According to AM05, B2 ZnAu (Pm-3m) (+1% isotropic strain within the (001) plane) has a D(E) averaged from about 0.2 eV below to about 0.2 eV above EF of 0.231 states/eV per atom, a ⟨vF⟩ of 14.88 10⁵ m/s, an energy difference ΔE with respect to the unstrained lattice of -0.059 meV per atom and a ⟨σ∥⟩ (tension positive) of 0.252 GPa.
At the PBEsol level, PtCoPd6 (R-3m) (on the lattice of PtCoNi6) shows an average nearest-neighbor distance ⟨dNN⟩ of 2.390 angstrom and an average of the 14 shortest interatomic distances from the Pd site of 2.601 angstrom.